{"compound": "InGa₃AsPSb₂", "space_group": "I2₁2₁2₁", "method": "LAK", "remark": "doubtful: it includes the strain energy of another functional's geometry", "mixing energy relative to InGa₃P₂Sb₂ and InGa₃As₂Sb₂ in the P4̄m2 structure [meV/atom]": 0.122}